Simulation summary

Calculations on an O atom (bonded to Mo) of intact adsorbed MoO2Cl2 on clean surface of InGaZnO4 in the amorphous phase (coverage = 0.86/nm2) with HSE06 ΔSCF on r²SCAN+rVV10 geometries (remark: not checked against measurements; one small patch, and a learned potential made the glass; partly dissociated, with a bond stretched by over 18%; at best metastable, as a reacted form is lower; less sure, as electrons probably drifted into a level that the hole pulls down) yield an EB(O 1s) − EB(O 1s, O bonded to Mo in MoO2Cl2 gas) of -0.99 eV.